Crystal; Space group; Case; Theory; Result
spinel CoGa2O4; -; temperature: 300; Boltzmann equation in the hybrid HSE06; "mean width of the phonons, as a share of their frequency, at 300 K by the Boltzmann equation in HSE06 1.59 %; share of the lattice thermal conductivity that is tunnelling between modes at 300 K by the Boltzmann equation in HSE06 3.49 %"
SrPtAs; P6_3/mmc; (11-24) surface; r2SCAN+rVV10; surface energy 1.02 J/m2